compound	space group	case	theory	remark	result
HgNi intermetallic	Pm3̄m	biaxially strained by -2.25% in the (001) plane	PET-MAD-S 1.6 (machine-learned potential)	-	strain-induced change in total energy 0.805 meV per atom; direction-averaged in-plane stress σ_ip (positive for tension) -0.360 GPa
STe₅Zn₆	Cm	-	r2SCAN+D3(BJ)	-	unit-cell parameter a 7.285 Å; unit-cell edge length b 12.62 Å; unit-cell parameter c 7.407 Å; mass per unit volume 5.488 g cm⁻³; average nearest-neighbour interatomic distance 2.521 Å; ∠(a, c) of the conventional cell 109.2 deg
CaScCu₂Pb₂ intermetallic	P3̄m1	-	r²SCAN	-	V/N 22.2 Å^3/atom
AsCdGaSe	R3m	-	DFT-LDA	without LO-TO splitting	ω_max(Γ) 260 cm⁻¹
Ge₂H₃NaO₅	P1	-	HSE	-	formation energy per atom -1.20 eV/atom
potassium sodium bismuth arsenide K₂Na₄BiAs	Pmm2	-	r²SCAN	-	formation energy per atom -0.50 eV/atom
tungsten molybdenum nitride WMoN₂	P3m1	-	MS-PBEl	-	D(E) averaged from about 0.2 eV below to about 0.2 eV above E_F 0.650 states/eV per atom; average Fermi velocity 3.767 10⁵ m/s; unscreened plasma energy averaged over polarisation directions 5.183 eV; intraband plasma frequency ω_p (E ∥ ab) 4.613 eV; ħω_p,c 6.167 eV; ρ × λ (directional average) 9.136 10⁻¹⁶ Ω m²
In2Ga2SbAs3	P3m1	-	r²SCAN	-	formation energy per atom -0.34 eV/atom
La₃NOSSe	Cm	-	r2SCAN+D3(BJ)-ATM	doubtful: it includes the strain energy of another functional's geometry	enthalpy of mixing ΔH_mix from the C2/m end members La₃NOS₂ and La₃NOSe₂ 4.905 meV per atom
BaRhGe3	I4mm	-	MS-B86bl	-	D(E) averaged from about 0.2 eV below to about 0.2 eV above E_F 0.377 states/eV per atom
Au₄Rb₄S₃Se	Imm2	-	PET-OMAD-S (machine-learned potential)	-	speed of sound (shear waves, polycrystal) 1.060 km s⁻¹; Debye temperature derived from elastic moduli 113.5 K
gadolinium cobalt silicide GdCoSi	P4/nmm	-	SOGGA	-	formation energy per atom -0.83 eV/atom